DFT results

crystal, case, functional, remark, result
TiI4 adsorbed on the Si-terminated C54-TiSi2(111) surface precovered with 8.8 Si atoms/nm², cell cross-section 1.36 nm^2, rev-vdW-DF2, -, nearest surface Si distance from adsorbate Ti 2.79 Å; length of the longest Ti-I bond within the adsorbed species 2.63 Å
"TiBr4 on clean NiSi(010) (Pnma setting, b the shortest axis)", "adsorbed as the whole molecule, 0.89 per square nanometre", rev-vdW-DF2, "may include a relaxation of the slab itself; the thin slab distorts; the surface is metastable, as it has a lower form; at best metastable, as a reacted form is lower in r2SCAN+rVV10", minimum Ti-Si distance between adsorbate Ti and surface Si 2.58 Å
TiCl4* on Si-terminated TiSi(210) (cell axes b < c < a), -, rev-vdW-DF2, -, nearest surface Si distance from adsorbate Ti 2.53 Å; shortest Ti-Ti bond length at the adsorbate/surface interface 3.10 Å; nearest surface Ti distance from adsorbate Cl 2.37 Å; length of the longest Ti-Cl bond within the adsorbed species 2.45 Å